Relaxed structures from a DFT study of SiH2I adsorbed on Si-terminated Mo3Si(110) precovered with 3.7 PF3 per nm²

They can include metastable forms and reference structures, such as a clean host or a free molecule. Learned potentials proposed many of the starting structures, and made any amorphous part.

A slab (F15H2IMo48P5Si25), relaxed in rev-vdW-DF2 with the first 32 atoms held:
96
Lattice="11.9807 0 0 -3.9936 11.2955 0 0 0 22.5" pbc="T T F"
Si 5.99 0 6
Si 9.984 1.412 6
Si 1.997 2.824 6
Si 5.99 4.236 6
Si -1.997 5.648 6
Si 1.997 7.06 6
Si 5.99 8.472 6
Si -1.997 9.884 6
Mo 0.499 0.706 6.865
Mo 3.494 0.706 6.865
Mo -0.499 3.53 6.865
Mo 8.486 3.53 6.865
Mo 4.493 6.354 6.865
Mo 7.488 6.354 6.865
Mo 0.499 9.178 6.865
Mo 3.494 9.178 6.865
Mo 7.987 0.706 7.729
Mo 5.99 2.118 7.729
Mo 3.994 3.53 7.729
Mo 1.997 4.942 7.729
Mo 0 6.354 7.729
Mo -1.997 7.766 7.729
Mo 7.987 9.178 7.729
Mo 5.99 10.589 7.729
Mo 1.498 2.118 8.594
Mo 10.483 2.118 8.594
Mo 6.489 4.942 8.594
Mo 9.485 4.942 8.594
Mo 2.496 7.766 8.594
Mo 5.491 7.766 8.594
Mo -1.498 10.589 8.594
Mo 1.498 10.589 8.594
Si 3.996 1.414 9.441
Si 7.993 2.829 9.426
Si -0.002 4.227 9.441
Si 3.995 5.664 9.448
Si 7.98 7.053 9.431
Si -0.001 8.471 9.438
Si 3.986 9.886 9.436
Si 7.984 11.277 9.44
Mo 9.46 0.607 10.308
Mo 6.542 0.787 10.314
Mo 5.394 3.48 10.301
Mo 2.533 3.593 10.295
Mo 1.449 6.272 10.31
Mo -1.408 6.403 10.306
Mo -2.549 9.089 10.318
Mo 6.5 9.258 10.341
Mo 2 0.706 11.144
Mo 7.994 4.946 11.127
Mo 5.997 6.367 11.149
Mo 3.97 7.798 11.136
Mo 1.983 9.189 11.147
Mo -0.002 10.602 11.143
Mo 0.003 2.099 11.15
Mo 9.993 3.516 11.155
Mo 7.582 2.238 12.012
Mo 8.42 7.645 12.036
Mo 0.416 4.777 12.242
Mo 3.606 5.103 12.178
Mo 4.442 2.045 12.309
Mo -0.426 7.887 12.272
Mo 4.375 10.505 12.263
Mo 7.606 10.724 12.271
Si -1.946 5.735 12.647
Si 1.91 6.978 12.649
Si -2.025 9.823 12.645
Si 6.003 0.08 12.662
Si 9.914 1.329 12.664
Si 2.081 2.885 12.654
Si 5.991 4.133 12.659
Si 6.063 8.597 12.711
Si 4.798 6.621 13.74
H 3.659 5.204 13.953
P 0.24 4.385 14.599
P -0.41 8.141 14.647
P 4.104 10.416 14.642
P 7.935 10.886 14.639
P 4.543 2.102 14.687
H 4.063 7.469 14.72
F -0.119 2.912 15.05
F 1.234 0.355 15.146
F -0.086 9.576 15.216
F 2.81 9.703 15.218
F 5.935 2.129 15.43
I 6.62 5.755 15.36
F 8.019 0.435 15.505
F 3.906 0.901 15.482
F 3.868 3.261 15.518
F -0.883 5.083 15.479
F -1.69 7.845 15.516
F 8.079 9.593 15.526
F 10.903 0.356 15.569
F 1.44 4.631 15.586
F 0.635 7.366 15.553
F 5.134 9.646 15.572

A slab (F15H2IMo48P5Si25), relaxed in rev-vdW-DF2 with the first 32 atoms held:
96
Lattice="11.9807 0 0 -3.9936 11.2955 0 0 0 22.5" pbc="T T F"
Si 5.99 0 6
Si 9.984 1.412 6
Si 1.997 2.824 6
Si 5.99 4.236 6
Si -1.997 5.648 6
Si 1.997 7.06 6
Si 5.99 8.472 6
Si -1.997 9.884 6
Mo 0.499 0.706 6.865
Mo 3.494 0.706 6.865
Mo -0.499 3.53 6.865
Mo 8.486 3.53 6.865
Mo 4.493 6.354 6.865
Mo 7.488 6.354 6.865
Mo 0.499 9.178 6.865
Mo 3.494 9.178 6.865
Mo 7.987 0.706 7.729
Mo 5.99 2.118 7.729
Mo 3.994 3.53 7.729
Mo 1.997 4.942 7.729
Mo 0 6.354 7.729
Mo -1.997 7.766 7.729
Mo 7.987 9.178 7.729
Mo 5.99 10.589 7.729
Mo 1.498 2.118 8.594
Mo 10.483 2.118 8.594
Mo 6.489 4.942 8.594
Mo 9.485 4.942 8.594
Mo 2.496 7.766 8.594
Mo 5.491 7.766 8.594
Mo -1.498 10.589 8.594
Mo 1.498 10.589 8.594
Si 3.988 1.409 9.426
Si 8 2.827 9.429
Si -0.003 4.239 9.427
Si 3.996 5.65 9.441
Si 7.983 7.056 9.437
Si -0.006 8.463 9.435
Si 4.008 9.905 9.439
Si -0.001 0.008 9.453
Mo 6.518 0.799 10.292
Mo 5.432 3.455 10.313
Mo 2.592 3.583 10.303
Mo 1.448 6.275 10.308
Mo -1.484 6.458 10.319
Mo -2.554 9.104 10.317
Mo 6.554 9.245 10.311
Mo 9.44 0.626 10.387
Mo 2.011 0.708 11.146
Mo 0.041 2.146 11.133
Mo 9.989 3.545 11.14
Mo 7.981 4.935 11.144
Mo 5.986 6.351 11.146
Mo 4.012 7.785 11.143
Mo 2.003 9.181 11.129
Mo -0.011 10.57 11.128
Mo 0.418 4.815 12.024
Mo 7.543 2.251 12.142
Mo 8.37 7.598 12.241
Mo 4.362 10.45 12.206
Mo 7.629 10.714 12.247
Mo 4.387 1.965 12.25
Mo 3.591 5.083 12.262
Mo -0.383 7.87 12.285
Si 5.998 0.052 12.599
Si 5.923 4.142 12.647
Si 1.98 7.006 12.617
Si -2.021 9.769 12.647
Si 10.074 1.412 12.703
Si 2.059 2.948 12.663
Si -1.91 5.715 12.669
Si 6.054 8.588 12.651
H 7.298 2.319 13.999
Si 8.644 1.557 14.476
P 4.218 1.608 14.603
P 3.708 5.44 14.616
P 7.99 7.123 14.56
P 8.023 11.066 14.574
P -0.008 7.846 14.65
F 0.803 1.113 14.923
F 7.224 5.768 14.873
F 3.779 0.158 15.066
F 4.186 6.878 15.095
F 1.392 8.382 15.203
I 3.896 10.527 15.167
F 3.196 2.393 15.524
F 4.71 4.629 15.541
F -0.037 6.497 15.467
F 7.088 8.041 15.495
F -3.067 10.108 15.467
F 5.463 1.761 15.578
F 2.449 5.309 15.557
F 9.147 6.9 15.615
F -0.873 8.709 15.646
H 8.877 2.305 15.747
F 6.894 11.245 15.682

A slab (F15H2IMo48P5Si25), relaxed in rev-vdW-DF2 with the first 32 atoms held:
96
Lattice="11.9807 0 0 -3.9936 11.2955 0 0 0 22.5" pbc="T T F"
Si 5.99 0 6
Si 9.984 1.412 6
Si 1.997 2.824 6
Si 5.99 4.236 6
Si -1.997 5.648 6
Si 1.997 7.06 6
Si 5.99 8.472 6
Si -1.997 9.884 6
Mo 0.499 0.706 6.865
Mo 3.494 0.706 6.865
Mo -0.499 3.53 6.865
Mo 8.486 3.53 6.865
Mo 4.493 6.354 6.865
Mo 7.488 6.354 6.865
Mo 0.499 9.178 6.865
Mo 3.494 9.178 6.865
Mo 7.987 0.706 7.729
Mo 5.99 2.118 7.729
Mo 3.994 3.53 7.729
Mo 1.997 4.942 7.729
Mo 0 6.354 7.729
Mo -1.997 7.766 7.729
Mo 7.987 9.178 7.729
Mo 5.99 10.589 7.729
Mo 1.498 2.118 8.594
Mo 10.483 2.118 8.594
Mo 6.489 4.942 8.594
Mo 9.485 4.942 8.594
Mo 2.496 7.766 8.594
Mo 5.491 7.766 8.594
Mo -1.498 10.589 8.594
Mo 1.498 10.589 8.594
Si 0.007 0 9.417
Si 7.981 2.831 9.429
Si 7.99 7.055 9.447
Si 0.012 8.472 9.443
Si 3.988 9.886 9.423
Si 3.992 1.412 9.451
Si 0 4.236 9.453
Si 3.993 5.653 9.451
Mo 9.393 0.639 10.282
Mo 6.527 0.81 10.322
Mo 5.43 3.463 10.321
Mo 2.551 3.606 10.322
Mo 1.448 6.281 10.321
Mo -1.438 6.415 10.313
Mo -2.509 9.064 10.3
Mo 6.555 9.252 10.302
Mo 1.992 0.688 11.139
Mo -0.006 2.105 11.123
Mo 9.964 3.51 11.15
Mo 5.995 6.365 11.145
Mo 4.011 7.795 11.144
Mo 2.02 9.198 11.143
Mo 7.976 4.934 11.158
Mo 0.001 10.585 11.151
Mo 7.573 10.707 12.02
Mo 7.595 2.261 12.204
Mo -0.375 7.919 12.245
Mo 4.415 10.492 12.235
Mo 4.385 1.955 12.27
Mo 0.366 4.752 12.255
Mo 3.618 5.122 12.266
Mo 8.382 7.652 12.268
Si 9.964 1.305 12.613
Si 2.067 2.914 12.637
Si -1.952 5.745 12.638
Si 1.939 6.973 12.636
Si 6.055 0.056 12.657
Si 5.928 4.136 12.663
Si 6.025 8.579 12.671
Si -2.087 9.793 12.652
P 3.971 1.55 14.6
P -0.023 4.121 14.559
P 3.983 5.72 14.575
P 8.153 7.446 14.627
P 0.035 8.31 14.581
Si 4.566 10.876 14.732
F -0.424 2.605 14.805
F 4.69 7.125 14.805
F 2.754 0.582 14.901
F 1.355 9.11 14.945
I 7.989 2.181 15.087
F 7.3 6.204 15.11
F -1.212 4.741 15.405
F 4.932 4.896 15.537
F 7.467 8.555 15.523
F -0.923 9.197 15.478
H 5.862 10.886 15.487
F 5.003 0.82 15.555
F 3.555 2.683 15.618
F 2.832 5.974 15.62
F 0.228 7.13 15.611
F 9.377 7.182 15.592
F 1.065 4.182 15.693
H 3.55 10.333 15.696
